DFT results

Task: estimate the r2SCAN ΔSCF on r2SCAN+rVV10 geometries result for a C atom (in C9H24N3O3Zr; bonded to 2 H, N and C; one of 2 alike) of the adsorbed product of the step O-Zr(NEtMe)3* + O3 → O-Zr(NEtMe)2(NMeCHMe-OOOH)* (earlier: Zr(NEtMe)4 binds at O-H and loses NEtMe as HNEtMe) on α-cristobalite SiO2(101) surface with 4.9 single silanol groups per nm² (coverage 0.61 per nm²) (remark: its lab check passed, but had no case like this; the product may have lower forms).
Answer: C 1s binding energy (referenced to the vacuum level of the adsorbate-free surface, calibrated to one measured line) 290.71 eV

Q: What does HSE06 ΔSCF on r2SCAN+rVV10 geometries give for a C atom (bonded to 3 H and N; C-N 1.42 Å) of intact adsorbed Ta(NMe2)5 on hydroxylated m-ZrO2(-111) slab with 4.5 bridge-bonded OH per nm² of surface (coverage 0.75 per nm²) (remark: its lab check passed, but had no case like this; at best metastable, as a reacted form is lower; a bond of the surface opens)?
A: The C 1s binding energy (referenced to the vacuum level of the adsorbate-free surface, calibrated to one measured line) is 289.82 eV.

Task: estimate the r2SCAN ΔSCF on r2SCAN+rVV10 geometries result for a C atom (bonded to 3 H and C) of intact adsorbed acetic acid on hydroxylated monoclinic HfO2(-111), with 2.3 terminal OH, 2.3 bridging OH and 2.3 H2O per nm² (coverage 0.76 per nm²) (remark: its lab check passed, but had no case like this; at best metastable, as a reacted form is lower).
Answer: C 1s binding energy (referenced to the vacuum level of the adsorbate-free surface, calibrated to one measured line) 290.88 eV

Task: estimate the HSE06 ΔSCF on r2SCAN+rVV10 geometries result for a C atom (bonded to 2 C and N) of intact adsorbed aniline on fluorinated ZnO(10-10) surface of wurtzite, 11.9 F per nm² (coverage 0.75 per nm²) (remark: its lab check passed, but had no case like this; the surface is metastable, as it has a lower form; a bond of the surface opens).
Answer: C 1s binding energy (referenced to the vacuum level of the adsorbate-free surface, calibrated to one measured line) 292.37 eV

Task: estimate the r2SCAN ΔSCF on r2SCAN+rVV10 geometries result for a C atom (bonded to 2 H, C and Al; one of 3 alike) of intact adsorbed Al(iBu)3 on hydroxylated α-Al2O3(0001) surface with 15.3 bridging OH groups per nm² (coverage 0.73 per nm²) (remark: its lab check passed, but had no case like this).
Answer: C 1s binding energy (referenced to the vacuum level of the adsorbate-free surface, calibrated to one measured line) 287.29 eV

Task: estimate the HSE06 ΔSCF on r2SCAN+rVV10 geometries result for a C atom (bonded to 2 H, C and Zn; one of 2 alike) of intact adsorbed ZnEt2 on clean p(2×2)-reconstructed Si0.5Ge0.5(100) surface with asymmetric dimers (coverage 0.82 per nm²) (remark: its lab check passed, but had no case like this; one random arrangement of the alloy; at best metastable, as a reacted form is lower).
Answer: C 1s binding energy (referenced to the vacuum level of the adsorbate-free surface, calibrated to one measured line) 287.83 eV

Q: What does PBEsol ΔSCF on r2SCAN+rVV10 geometries give for a C atom (in a molecule with no bond to the surface; bonded to 3 H and N; one of 4 alike) of intact adsorbed Zr(NEtMe)4 on β-Si3N4 (0001) facet functionalized with NH2 at 6.0/nm² and NH at 6.0/nm² (coverage 0.67 per nm²) (remark: its lab check passed, but had no case like this)?
A: The C 1s binding energy (referenced to the vacuum level of the adsorbate-free surface, calibrated to one measured line) is 289.60 eV.

Q: What does HSE06 ΔSCF on r2SCAN+rVV10 geometries give for a C atom (in C6H16HfN2; bonded to 3 H and N; one of 2 alike) of the adsorbed product of the step O-H* + O-Hf(NEtMe)3* → (O)2Hf(NEtMe)2* + HNEtMe (earlier: Hf(NEtMe)4 binds at O-H and loses NEtMe as HNEtMe) on amorphous InGaZnO4 surface at a coverage of 6.9 OH per nm² (coverage 0.86 per nm²) (remark: its lab check passed, but had no case like this; one small patch, and a learned potential made the glass; the surface is metastable, as it has a lower form; the product may have lower forms)?
A: The C 1s binding energy (referenced to the vacuum level of the adsorbate-free surface, calibrated to one measured line) is 290.90 eV.

Q: What does PBEsol ΔSCF on r2SCAN+rVV10 geometries give for a C atom (in a molecule with no bond to the surface; bonded to 3 H and N; one of 4 alike) of intact adsorbed SiMe2(NMe2)2 on ruthenium (0001) bearing a complete H adlayer in the fcc positions (coverage 0.99 per nm²) (remark: its lab check passed, but had no case like this; at best metastable, as a reacted form is lower)?
A: The C 1s binding energy (referenced to the Fermi level, calibrated to one measured line) is 285.23 eV.

Task: estimate the r2SCAN ΔSCF on r2SCAN+rVV10 geometries result for a C atom (in CH3; bonded to 3 H, and to 3 Co of the surface) of reacted ZnMe2 (split into CH3Zn (on Co) and CH3 (on Co)) on bare Co(0001) (coverage 1.19 per nm²) (remark: its lab check passed, but had no case like this; other products may be lower).
Answer: C 1s binding energy (referenced to the Fermi level, calibrated to one measured line) 283.74 eV

Task: estimate the RPBE ΔSCF on r2SCAN+rVV10 geometries result for a C atom (in C3H8N; bonded to 2 H, N and C) of reacted Hf(NEtMe)4 (split into C9H24HfN3 (on Mo and O) and C3H8N (on Mo)) on p(2×1)-O/Mo(110) (0.5 ML, threefold hollow) (coverage 0.55 per nm²) (remark: its lab check passed, but had no case like this; other products may be lower).
Answer: C 1s binding energy (referenced to the Fermi level, calibrated to one measured line) 285.17 eV

Task: estimate the r2SCAN ΔSCF on r2SCAN+rVV10 geometries result for a C atom (in C2H6Al; bonded to 3 H and Al; one of 2 alike) of the adsorbed product of the step AlHMe2 → AlMe2* + H* on clean Al(111) surface (coverage 0.91 per nm²) (remark: its lab check passed, but had no case like this; the product may have lower forms).
Answer: C 1s binding energy (referenced to the Fermi level, calibrated to one measured line) 283.31 eV

Q: What does PBEsol ΔSCF on r2SCAN+rVV10 geometries give for a C atom (in C4H10Al; bonded to 3 H and C; one of 2 alike) of reacted AlEt3 (split into C4H10Al (on Ge) and C2H5 (on Ge)) on bare Ge(100) slab with p(2×2) dimer buckling (coverage 0.78 per nm²) (remark: its lab check passed, but had no case like this; other products may be lower)?
A: The C 1s binding energy (referenced to the vacuum level of the adsorbate-free surface, calibrated to one measured line) is 289.28 eV.

Task: estimate the r2SCAN ΔSCF on r2SCAN+rVV10 geometries result for a C atom (in C9H17HfN2; bonded to H, 2 C and Hf; one of 5 alike) of reacted HfCp(NMe2)3 (split into C9H17FHfN2 (with F from the slab, with no bond to the surface) and C2H6N (on Si)) on 2×1-reconstructed Si(100) slab with both atoms of every dimer singly F-terminated (coverage 0.85 per nm²) (remark: its lab check passed, but had no case like this; other products may be lower).
Answer: C 1s binding energy (referenced to the vacuum level of the adsorbate-free surface, calibrated to one measured line) 290.41 eV